Computed values

Q: What does HSE06 fit to orders give for LiLaRe2O6 in R3 (transition: either)?
A: The T_ord^MFA (HSE06 total-energy mapping) is 1502 K, the θ_CW (HSE06, fit to magnetic configurations) is -1707 K and the HSE06 spin-wave bandwidth from exchange constants fitted to magnetic orderings is 265 meV.